SrZrPd2As2 in R3m was studied in vdW-DF, where its DOS within ~0.2 eV of EF equals 0.089 states/eV per atom.
Within PBE, cubic GdPtHgMg in F-43m (pressurized to 4.5 GPa) is found to have a DOS within ~0.2 eV of EF of 0.588 states/eV per atom, a DOS spin polarization near EF of -4.06 % and a largest single-site spin moment (m_max) of 6.963 μ_B.
Within LDA, hexagonal zirconium diphosphide in P6/mmm is found to have a DOS within ~0.2 eV of EF of 0.601 states/eV per atom and a Fermi velocity averaged over the Fermi surface of 6.814 10⁵ m/s.
Within LAK, rhombohedral V2CO in R-3m (-1.5% biaxial strain parallel to (0001)) is found to have a DOS within ~0.2 eV of EF of 0.469 states/eV per atom and a Fermi velocity averaged over the Fermi surface of 4.317 10⁵ m/s.
rhombohedral Nb2CB in R-3m was studied in LDA, where its DOS within ~0.2 eV of EF equals 0.396 states/eV per atom and its Fermi velocity averaged over the Fermi surface equals 4.954 10⁵ m/s.
Within PBEsol, cubic manganese metal in Im-3m (remark: not the ground state) is found to have a DOS within ~0.2 eV of EF of 2.017 states/eV per atom, a Fermi velocity averaged over the Fermi surface of 2.846 10⁵ m/s, a DOS spin polarization near EF of 40.38 %, a modulus of rigidity (Hill average) of 57.40 GPa, a polycrystalline Young's modulus (Hill) of 160.6 GPa and a stiffness matrix element C11 of 278.4 GPa. Experimentally, Mn (I-43m) has a shear modulus of 80 GPa and a Young's modulus of 200 GPa (293 K).
trigonal CuAl in P3m1 (lattice parameters set to AgAl values) was studied in LDA, where its DOS within ~0.2 eV of EF equals 0.361 states/eV per atom.
orthorhombic TiTaNbRu3 in Amm2 (-3.6% biaxial strain parallel to (010)) was studied in PBEsol, where its DOS within ~0.2 eV of EF equals 0.818 states/eV per atom, its strain energy Es equals 49.42 meV atom⁻¹ and its mean in-plane stress σ∥ (positive = tensile) equals -14.96 GPa.